Crystal; Symmetry; System; Functional; Remark; Defect–dislocation binding energy at midgap EF, q = 0 at the core and q = -2 in the bulk, positive for attraction [eV]; Eb to the dislocation (q = 0, Eb > 0 attractive) [eV]; Eb to the dislocation (q = -2, Eb > 0 attractive) [eV]
CSi; P63mc; Mg_Si at a 30° Si-core Shockley partial on the (0001) basal plane, 4H polytype, Burgers vector 1/3⟨1-100⟩, line along ⟨11-20⟩, glide plane (0001), core structure: glide set, with its core atoms paired along the line, one defect per 12.3 Å of line; HSE06 on r²SCAN geometries; the same calculation in r2SCAN missed its lab check in Si; 1.58; 2.89; 0.77